Computed values

Ir(111) (clean surface), surface Ir atom (bonded to 9 Ir, and to C of the adsorbate; 0.1 Å above the adsorbate-free surface's top heavy atom; one of 4 alike) beside intact adsorbed hexafluorobutadiene, coverage 0.98 per nm² by r2SCAN ΔSCF on r2SCAN+rVV10 geometries (remark: its lab check passed, but had no case like this) -> E$_{B}$(Ir 4f7/2) (E$_{F}$ = 0, calibrated to one experimental line) 60.56 eV, Ir 4f7/2 BE shift from the substrate signal -0.25 eV, initial-state term of ΔE$_{B}$(Ir 4f7/2) relative to the substrate line -0.44 eV, final-state (screening) contribution to the Ir 4f7/2 binding energy shift from the substrate line 0.19 eV